Simulation summary

| compound | symmetry | system | functional | result |
|---|---|---|---|---|
| CoNiGeSi | Pmm2 | (110) surface plane, 9.0 Å thin film | DFT-PBE | electron work function 4.75 eV |
| vanadium cobalt silicide (VCoSi) | F-43m | (110) surface plane, 9.5 Å thin film | DFT-r2SCAN | EA 4.42 eV |
| Si4Ge3C | P-43m | neutral Si vacancy, 32-atom cell, from the pure elements | DFT (LDA) | E_f 1.46 eV |
| intermetallic RuRhAgAl | F-43m | (110) surface plane, 8.7 Å thin film | PET-OMat-S (machine-learned potential) | surface energy γ 1.40 J/m^2 |